crystal  symmetry  method  result
CsTa2W7Si18C2N34  Amm2  r²SCAN  computed band gap 0.0 eV
Si3N4 (silicon nitride)  C2/m  a learned potential, on slabs that it relaxed and DFT didn't  mean surface energy of the equilibrium shape, from slabs that a learned potential relaxed and DFT didn't 2.04 J/m²; share of the equilibrium shape on its main form of face, from slabs that a learned potential relaxed and DFT didn't 41 %; flatness of the equilibrium shape, from slabs that a learned potential relaxed and DFT didn't 1.74; elongation of the equilibrium shape, from slabs that a learned potential relaxed and DFT didn't 1.02; sphericity of the equilibrium shape, from slabs that a learned potential relaxed and DFT didn't 0.87